DFT results

ZnBe2Se3 in Cc, (010)-oriented surface, thickness t = 16.9 Å by optB86b-vdW (remark: doubtful: it includes the strain energy of another functional's geometry) => surface formation energy 0.6 J/m²
InGa3P3Sb in P3m1, (11-20) surface, 8.1 Å film by GGA-PBEsol => surface formation energy 0.5 J/m²
Ag2B2SSe3 in C2, (100) surface, 9.0 Å film by HSE => surface formation energy 0.4 J/m²
SrCO3 in Ama2, (110)-oriented surface, thickness t = 5.4 Å by MACE-MPA-0 (machine-learned potential) => surface formation energy 0.5 J/m²
TaKO3 in R-3, (10-11)-oriented surface, thickness t = 13.6 Å by HSE => surface formation energy 0.5 J/m²
BeCN2 in I-4m2, (100) surface, 8.9 Å film by HSE => surface formation energy 0.4 J/m²
InCu2Lu2 in P4/mbm, (100)-oriented surface, thickness t = 10.9 Å by PET-OMat-S (machine-learned potential) => surface formation energy 1.2 J/m²
CuAu3 in R-3m, (11-20)-oriented surface, thickness t = 7.1 Å by HSE (remark: doubtful: it includes the strain energy of another functional's geometry) => surface formation energy 1.1 J/m²
Sr2Rh3Sb4 in Fmmm, (001) surface, 13.3 Å film by GGA-PBEsol => surface formation energy 0.3 J/m²
NiInSb in F-43m, (110)-oriented surface, thickness t = 10.9 Å by GGA-PBEsol => surface formation energy 0.7 J/m²
Y3PBi2 in P-3m1, (10-10)-oriented surface, thickness t = 14.6 Å by r²SCAN (remark: doubtful: it includes the strain energy of another functional's geometry) => surface formation energy 1.3 J/m²
NaKRbSb in P-3m1, (10-10)-oriented surface, thickness t = 4.9 Å by r2SCAN+SOC (remark: doubtful: it includes the strain energy of another functional's geometry) => surface formation energy 0.3 J/m²
ZnSe in R3m, (11-20)-oriented surface, thickness t = 8.0 Å by HISS (remark: doubtful: it includes the strain energy of another functional's geometry) => surface formation energy 0.4 J/m²; vs lab value: ZnSe (F-43m): surface energy 0.6 J/m² ((110) face, fracture energy, fracture experiments)
Zr2Sc2O7 in C2/m, (010)-oriented surface, thickness t = 8.9 Å by HSE12 (remark: doubtful: it includes the strain energy of another functional's geometry) => surface formation energy 1.1 J/m²
Ni2CoFe2Mn in P4/mmm, (110)-oriented surface, thickness t = 5.2 Å by MACE-MPA-0 (machine-learned potential) => surface formation energy 2.2 J/m²
CaRbCl3 in P4/mbm, (101)-oriented surface, thickness t = 8.7 Å by DFT-LDA (remark: doubtful: it includes the strain energy of another functional's geometry) => surface formation energy 0.4 J/m²
InNbZr2 in P4/mmm, (110)-oriented surface, thickness t = 9.9 Å by r2SCAN+D3(BJ) => surface formation energy 2.0 J/m²
Pb6Se5Te in C2/m, (010)-oriented surface, thickness t = 19.6 Å by DFT-LDA (remark: doubtful: it includes the strain energy of another functional's geometry) => surface formation energy 0.6 J/m²
Ni5Fe in P4/mmm, (101)-oriented surface, thickness t = 11.9 Å by PET-OMat-S (machine-learned potential) => surface formation energy 2.4 J/m²
V2ZnN in R-3m, (11-20) surface, 4.3 Å film by GGA-PBEsol => surface formation energy 2.5 J/m²
Hg3STe2 in I-4m2, (100)-oriented surface, thickness t = 4.5 Å by r²SCAN => surface formation energy 0.1 J/m²
AuUCsSe3 in Cmcm, (110)-oriented surface, thickness t = 4.0 Å by DFT-LDA (remark: doubtful: it includes the strain energy of another functional's geometry) => surface formation energy 0.7 J/m²
MnRhCoZn in F-43m, (110) surface, 6.1 Å film by r²SCAN (remark: doubtful) => surface formation energy 1.7 J/m²
Pd4BaB in Pnma, (001)-oriented surface, thickness t = 17.9 Å by DFT-LDA (remark: doubtful: it includes the strain energy of another functional's geometry) => surface formation energy 1.2 J/m²